Computed values

In3GaAl2P6 (space group C222) was studied in DFT (PBEsol), where its average volume per atom equals 23 Å³/atom.